Simulation summary

Q: What does r2SCAN (VASP, relaxed, spin orbit: False) give for sample 10 of the junction between amorphous Ti0.50Si0.50 and the underlying Si with one In atom in an interstice of the film (site 2, coordination shell of 2 Ti and 7 Si)?
A: The segregation energy from the bulk is -0.798 eV, the shift of the electron barrier is 0.0273 eV and the volume added by the dopant is 13.0 Å³.

Q: What does r2SCAN (our DFT code, on a learned potential's structure) give for Ru (10-15) GB structure 2 with C_i at site 2 and a vacancy V_Ru at the loose site?
A: The specific resistance is 0.7503 fΩ m².

Q: What does HSE06 (VASP, on relaxed structures, arrangements: 3) give for Si hopping along C(for Si³⁺)-O-Si⁴⁺ at a Si(001)/SiO2 interface, model A (across 5: Si-O-Si 134°) at -2.0% strain?
A: The formation energy relative to the atom in crystalline Si is 2.12 eV and the energy change in the hop is 1.31 eV.

Q: What does r2SCAN (VASP, relaxed) give for B for Si in plane 5 (site 4, with 4 Si as neighbours) at a contact of amorphous Ti0.33Si0.67 on Si, sample 4?
A: The segregation energy from the bulk is 0.0478 eV, the shift of the electron barrier is 1.05 eV and the volume added by the dopant is -9.28 Å³.